Simulation summary

r2SCAN run on rhombohedral F6 Ge1 Hg1 [R-3, no. 148] finished: bulk modulus B = 28 GPa
r2SCAN+U run on orthorhombic Al1 Gd1 O5 Ti1 [Pbam, no. 55] finished: bulk modulus B = 189 GPa
r2SCAN+rVV10 run on orthorhombic Al4 Sb2 Te3 [Imm2, no. 44] finished: bulk modulus B = 38 GPa
r2SCAN+rVV10 run on rhombohedral S2 Sb2 Se1 [R-3m, no. 166] finished: bulk modulus B = 36 GPa
r2SCAN+D3 run on pyrite-type RhSe2 [Pa-3, no. 205] finished: bulk modulus B = 130 GPa
r2SCAN+rVV10 run on orthorhombic Au1 Ca2 N1 [Cmcm, no. 63] finished: bulk modulus B = 68 GPa
r2SCAN+U run on cubic Co1 O12 Rb2 Te3 [P4_332, no. 212] finished: bulk modulus B = 123 GPa
r2SCAN+rVV10 run on rhombohedral F6 Hg1 Ni1 [R-3, no. 148] finished: bulk modulus B = 49 GPa
r2SCAN run on Zn5I2O12 [Pn-3] finished: bulk modulus B = 160 GPa
r2SCAN run on orthorhombic Hf2 Sb1 Se1 Si4 Ti1 [Amm2, no. 38] finished: bulk modulus B = 117 GPa
r2SCAN+rVV10 run on hexagonal Al1 H1 O2 [P6_3mc, no. 186] finished: bulk modulus B = 134 GPa; vs measured: Al1 H1 O2 (phase not stated): bulk modulus = 134 GPa
r2SCAN run on Hf2S3 [C2/m] finished: bulk modulus B = 91 GPa
r2SCAN run on hexagonal Al3 La2 Ru1 [P6_3/mmc, no. 194] finished: bulk modulus B = 83 GPa
r2SCAN run on Ni7In4Sn3 [P6/m] finished: bulk modulus B = 122 GPa
r2SCAN+rVV10 run on CaY6ZrON7 [P4/mmm] finished: bulk modulus B = 173 GPa
r2SCAN run on triclinic Hf3 O12 Sc4 [P-1, no. 2] finished: bulk modulus B = 196 GPa
r2SCAN run on Ho5Pt4 [Pnma] finished: bulk modulus B = 101 GPa
PBEsol run on hexagonal C4 Ge1 Mo2 Ti3 [P6_3/mmc, no. 194] finished: bulk modulus B = 251 GPa
r2SCAN run on trigonal Al14 Ba4 Te1 Zr4 [P-3m1, no. 164] finished: bulk modulus B = 29 GPa
r2SCAN run on rhombohedral Ge3 Hf1 Mg1 O9 [R-3, no. 148] finished: bulk modulus B = 219 GPa
r2SCAN run on LuPuO4 [R-3m] finished: bulk modulus B = 202 GPa
r2SCAN+rVV10 run on KSr5Cr8P8 [Amm2] finished: bulk modulus B = 33 GPa
r2SCAN+rVV10 run on Na2CaBr4 [I4/mmm] finished: bulk modulus B = 23 GPa
r2SCAN+rVV10 run on monoclinic Cd1 O6 Sb2 [P2, no. 3] finished: bulk modulus B = 172 GPa